{"compound": "BAlN2", "space_group": "P3m1", "method": "PBEsol", "mh* (harmonic average over directions) [m_e]": 0.913}